DFT-PBE gives MgCd3Zn3O7 in Cm (+1.6% uniaxial strain along [001], other dimensions held) a directionally averaged hole effective mass (harmonic mean) of 0.257 m_e, an E<sub>strain</sub> of 1.769 meV atom⁻¹ and a uniaxial stress σ (positive in tension) of 2.767 GPa.